| crystal | symmetry | case | method | remark | result | experimental value |
|---|---|---|---|---|---|---|
| Li6MgHfO6 | R3 | - | an optimally tuned hybrid (PBE-based, with a spin-orbit correction) | - | calculated optimally tuned hybrid-functional separation between the lowest direct gap and the fundamental gap 0.00 eV | - |
| Bi2InTe3Cl3 | R-3 | - | HSE | - | calculated E_g (direct) 2.25 eV; calculated band-gap energy (incl. SOC) 1.30 eV | - |
| tetragonal KCuF4 | P4/mbm | - | r2SCAN+rVV10 | - | maximum on-site magnetic moment 1.12 μ_B; magnetisation μ_0M 0.00 T; ferromagnetic stabilization energy relative to the lowest competing magnetic order -208.1 meV per magnetic atom | - |
| rhombohedral holmium sesquisulfide (Ho2S3) | R-3c | - | HSE | 4f levels left out | calculated energy gap 3.36 eV | Ho2S3 (monoclinic, P21/m): band gap 2.58 eV |
| hexagonal PmHBr2 | P6_3/mmc | - | rev-vdW-DF2 | 4f moments left out | net magnetic moment μ 0.00 μB/atom | - |
| Heusler LuPd2Pb | Fm-3m | - | r²SCAN | - | cell volume per atom 19.3 Å^3/atom | - |
| cubic TmAg2Tl | Fm-3m | - | r²SCAN | - | crystallographic density D_x 11.73 g/cm^3; energy relative to the most stable decomposition products 25 meV atom⁻¹; density of states at the Fermi level 0.30 per eV per atom | - |
| hexagonal La3TiSb5 | P6_3/mcm | - | r²SCAN | - | formation energy from the elements -1.17 eV/atom | - |
| tetragonal CuHgPS4 | I-4 | - | r2SCAN+rVV10 | - | calculated E_g (direct) 1.25 eV | - |
| monoclinic Na3RhF6 | P2_1/c | - | HSE | - | calculated E_g (direct) 4.68 eV | - |
| monoclinic Rb2AuInI6 | C2/m | - | r2SCAN+rVV10 | - | net magnetic moment μ 0.00 μB/atom | - |
| tetragonal RbAuBr3 | I4/mmm | - | r²SCAN | - | net magnetic moment μ 0.00 μB/atom | - |
| Li2Mn4Au3 | Aem2 | - | r²SCAN | - | formation energy from the elements -0.35 eV/atom | - |
| hexagonal vanadium monocarbide (VC) | P6_3/mmc | - | r²SCAN | - | crystallographic density D_x 5.79 g/cm^3; energy relative to the most stable decomposition products 74 meV atom⁻¹; cohesive energy of the solid 6.68 eV/atom; density of states at the Fermi level 0.29 per eV per atom | VC (Fm-3m): density 5.8 g/cm³; VC (NaCl type, Fm-3m): cohesive energy 6.93 eV per atom |
| tetragonal Rh3Pt | I4/mmm | - | r²SCAN | - | cell volume per atom 14.1 Å^3/atom | - |
| δ-rubidium lead triiodide | - | - | GGA-PBE | - | cell volume per atom 46.1 Å^3/atom | - |
| monoclinic indium monoselenide (InSe) | C2/m | start: HSE06 | G₀W₀@HSE06 | - | smallest direct quasiparticle gap from G0W0 on top of HSE06 2.08 eV; excess of the smallest direct quasiparticle bandgap over the fundamental one in one-shot GW from HSE06 0.00 eV | InSe (hexagonal layered): smallest direct gap 1.4 eV |
| cubic ScZrFe4 | F-43m | - | r²SCAN | - | calculated energy gap 0.00 eV | - |
| triclinic EuGa2H8 | P-1 | - | r2SCAN+U, with Eu²⁺ and U = 5 eV | - | lowest-lying empty 4f level position calculated with r2SCAN + Hubbard U 11.4 eV; r2SCAN+U energy of the highest occupied 4f state 0.9 eV | - |
| hexagonal K3Mo2O7Br | P6_3/mmc | - | r2SCAN+rVV10 | - | crystallographic density D_x 3.53 g/cm^3; energy relative to the most stable decomposition products 12 meV atom⁻¹; cohesive energy of the solid 5.00 eV/atom | - |
| monoclinic Hg2FeWO6 | C2/m | - | r2SCAN+U | - | net magnetic moment μ 0.00 μB/atom | - |
| chalcopyrite lithium aluminum telluride | - | - | DD-r2SCANH with spin-orbit coupling | - | DD-r2SCANH minimum direct gap minus fundamental gap 0.00 eV | - |
| monoclinic Na2CoFe2O5 | P2_1 | - | r²SCAN | - | maximum on-site magnetic moment 3.52 μ_B; magnetisation μ_0M 0.00 T; ferromagnetic stabilization energy relative to the lowest competing magnetic order -275 meV per magnetic atom | - |
| rhombohedral K2BaW2O8 | R-3m | - | r²SCAN | - | net magnetic moment μ 0.00 μB/atom | - |
| monoclinic Na2(N3)Br | P2_1/c | - | r2SCAN+rVV10 | - | net magnetic moment μ 0.00 μB/atom | - |
| rhombohedral NaCuNiF6 | R3 | - | r2SCAN+U | - | net magnetic moment μ 0.00 μB/atom | - |
| K2CoPdF6 | P4/m | - | r2SCAN linear response, Monte Carlo | - | AFM transition temperature T_N from linear-response J_ij 442 K | - |
| monoclinic TaSiICl7 | Pm | - | r2SCAN+rVV10 | - | crystallographic density D_x 3.29 g/cm^3; cohesive energy of the solid 3.78 eV/atom | - |
| KLaMgSb2 | P3m1 | - | r²SCAN | - | net magnetic moment μ 0.00 μB/atom | - |
| rhombohedral Li3O(N3) | R3m | - | r2SCANh | - | calculated energy gap 4.67 eV | - |
| monoclinic CoPd3Sn4 | Pm | spin polarisation off | r²SCAN | - | cell volume per atom 18.6 Å^3/atom | - |
| hexagonal KVO(BO3) | P-6 | - | r²SCAN | - | net magnetic moment μ 0.00 μB/atom | - |